formula & case & functional & remark & result \\
\hline
Ti in fcc Al at the Σ = 11 symmetric tilt boundary, GB plane (332), rotation axis [1-10] & one solute atom per 1.12 nm² & DFT-PBEsol & only its sign in r2SCAN was checked against measurements; may depend on the cell's size & Rice-Wang change in work of separation per solute atom, solute at its most stable site on either fracture surface (negative if embrittling) 0.17 eV \\
S-for-Sc substitution at the Al3Sc(111)‖w-AlN(000-1) (N-terminated) coincidence interface & one solute atom per 1.16 nm², matched at 4:13 surface cells, rotated by 13.9°, AlN strained by 3.2% and 3.2% & RPBE & the same calculation in r2SCAN missed its lab check; an idealized interface, with no sites tried inside the AlN; the conductor would break within itself first; the fracture surfaces are metastable; includes a transfer of charge that parted faces wouldn't have & Rice-Wang embrittlement energy per solute atom, signed negative for embrittlers and positive for cohesion enhancers, solute ending up on the AlN fracture surface 0.12 eV \\
Ag-doped Ir Σ5 (310)[001] symmetric tilt grain boundary (fcc) & one solute atom per 0.94 nm² & RPBE & only its sign in r2SCAN was checked against measurements & Rice-Wang ΔW_sep per solute, no solute migration to a better surface site after cleavage (< 0 embrittling) -0.59 eV \\
Al-for-Si substitution at the CSL interface of tetragonal WSi2(110) and WC-type TaN(0001) (Ta-terminated) & one solute atom per 0.71 nm², matched at 4:9 surface cells, rotated by 0.2°, TaN strained by 3.1% and 2.3% & DFT-r2SCAN & this method missed its lab check; an idealized interface, with no sites tried inside the TaN; the host has moments that may be an artifact; the conductor would break within itself first & Rice-Wang embrittlement energy per solute atom, signed negative for embrittlers and positive for cohesion enhancers, solute ending up on the WSi2 fracture surface 0.09 eV; change in work of separation per unit area, solute on the WSi2 fracture surface 0.02 J/m2 \\
grain-boundary Ir in bcc Mo, S3 (112)[1-10] symmetric tilt boundary & one solute atom per 0.73 nm² & DFT-r2SCAN & only its sign was checked against measurements & Rice-Wang change in work of separation per solute atom, solute at its most stable site on either fracture surface (negative if embrittling) -0.34 eV; W_sep(segregated) − W_sep(clean), solute at the lowest-energy site on either fracture surface -0.07 J/m2 \\
Mn substituted for Mo at the coincidence heterointerface between (110)-oriented tetragonal MoSi2 and (0001)-oriented β-Si3N4 & one solute atom per 0.53 nm², matched at 3:1 surface cells, rotated by 29.9°, Si3N4 strained by 3.1% and 2.8% & RPBE & the same calculation in r2SCAN missed its lab check; an idealized interface, with no sites tried inside the Si3N4; the fracture surfaces are metastable & Rice-Wang embrittlement energy per solute atom, signed negative for embrittlers and positive for cohesion enhancers, solute ending up on the MoSi2 fracture surface 0.70 eV \\
substitutional Ag on the Al site at the Σ3 (111)[1-10] symmetric tilt grain boundary of CsCl-type RhAl & one solute atom per 0.61 nm² & DFT-r2SCAN & not checked against measurements; the fracture surfaces are metastable & Rice-Wang change in work of separation per solute atom, solute at its most stable site on either fracture surface (negative if embrittling) -0.39 eV; W_sep(segregated) − W_sep(clean), solute at the lowest-energy site on either fracture surface -0.10 J/m2; surface segregation energy from a substitutional site in bulk RhAl, solute at its most stable site on either fracture surface (negative if bound) -0.87 eV \\
Cr segregated at the Σ3 (112)[1-10] symmetric tilt grain boundary in fcc Cu & one solute atom per 0.63 nm² & DFT-r2SCAN & only its sign was checked against measurements & Rice-Wang change in work of separation per solute atom, solute at its most stable site on either fracture surface (negative if embrittling) 0.05 eV; W_sep(segregated) − W_sep(clean), solute at the lowest-energy site on either fracture surface 0.01 J/m2 \\
P solute atom in the [001]-tilt Σ5 (310) symmetric grain boundary of bcc W & one solute atom per 0.79 nm² & DFT-PBEsol & only its sign in r2SCAN was checked against measurements & Rice-Wang change in work of separation per solute atom, solute at its most stable site on either fracture surface (negative if embrittling) -1.61 eV \\
Ti_Al at the NiAl(110)//Ru(0001) CSL interface & one solute atom per 0.93 nm², matched at 8:15 surface cells, rotated by 30°, Ru strained by -0.2% and -2.2% & DFT-r2SCAN & this method missed its lab check; an idealized interface, with no sites tried inside the Ru; the conductor would break within itself first & Rice-Wang embrittlement energy per solute atom, signed negative for embrittlers and positive for cohesion enhancers, solute ending up on the NiAl fracture surface 0.21 eV; change in work of separation per unit area, solute on the NiAl fracture surface 0.04 J/m2 \\
Pd at the CSL interface of Cu(111) with two graphene layers & one solute atom per 0.66 nm², matched at 12:13 surface cells, rotated by 16.1°, graphene strained by -1.5% and -1.5% & RPBE+D4 & the same calculation in r2SCAN missed its lab check; an idealized interface, with no sites tried inside the graphene & Rice-Wang strengthening potency per solute atom for solute remaining on graphene after fracture (negative for an embrittler) 3.22 eV \\
S at the coincidence interface of Ru(0001) with Si-terminated 3C-SiC(111) & one solute atom per 0.76 nm², matched at 4:3 surface cells, rotated by 30°, SiC strained by 1.4% and 1.4% & DFT-r2SCAN & this method missed its lab check; an idealized interface, with no sites tried inside the SiC & ΔW_sep per solute atom (Rice-Wang), solute on the Ru fracture surface, negative for embrittlement -3.51 eV; solute-induced change in work of separation, with the solute on the Ru side after fracture -0.74 J/m2 \\